Computed values

WC run on CoNiSi4 [P4/mmm], (101) surface, 6.2 Å film (remark: doubtful) finished: density of states within about 0.2 eV of the Fermi level = 0.228 states/eV per atom
PBE run on RuIr(11-20) [P-6m2, no. 187], 6.8 Å film finished: density of states within about 0.2 eV of the Fermi level = 1.472 states/eV per atom
PBEsol run on Janus PtSSe, ultrathin sheet, 4 layers (remark: doubtful) finished: density of states within about 0.2 eV of the Fermi level = 0.171 states/eV per atom
MS2 run on Ba2P(10-11) [R-3m, no. 166], 15.6 Å film finished: density of states within about 0.2 eV of the Fermi level = 0.493 states/eV per atom
optB88-vdW run on HfZr2N3 [P-3m1] finished: density of states within about 0.2 eV of the Fermi level = 0.304 states/eV per atom
PBE run on TaSiC2 [P3m1, no. 156] finished: density of states within about 0.2 eV of the Fermi level = 0.482 states/eV per atom, mean Fermi velocity = 3.345 10⁵ m/s
vdW-DF-C09 run on vanadium [Im-3m, no. 229] finished: density of states within about 0.2 eV of the Fermi level = 1.707 states/eV per atom, mean Fermi velocity = 4.088 10⁵ m/s
LDA run on Ni3Ga2Sn2(001) [C2/m, no. 12], 9.8 Å film finished: density of states within about 0.2 eV of the Fermi level = 0.359 states/eV per atom
r²SCAN run on Hf4PtCd [C2/m], (100) surface, 5.8 Å film finished: density of states within about 0.2 eV of the Fermi level = 1.966 states/eV per atom
r²SCAN run on Al2PAs(11-20) [R-3m, no. 166], 16.4 Å film finished: density of states within about 0.2 eV of the Fermi level = 0.300 states/eV per atom
PBEsol run on Nb2WMo2 [C2/m, no. 12] finished: density of states within about 0.2 eV of the Fermi level = 0.527 states/eV per atom
WC run on WC-type niobium mononitride(11-20), 8.9 Å film finished: density of states within about 0.2 eV of the Fermi level = 0.573 states/eV per atom
PBE run on Na2Au [I4/mcm, no. 140] finished: density of states within about 0.2 eV of the Fermi level = 0.308 states/eV per atom
r²SCAN run on In [I4/mmm], (100) surface, 7.7 Å film (remark: doubtful) finished: density of states within about 0.2 eV of the Fermi level = 0.418 states/eV per atom
LDA run on KNaGe7 [P3m1] (remark: doubtful) finished: density of states within about 0.2 eV of the Fermi level = 0.306 states/eV per atom
rev-vdW-DF2 run on hcp yttrium(11-20), 3.6 Å film finished: density of states within about 0.2 eV of the Fermi level = 3.314 states/eV per atom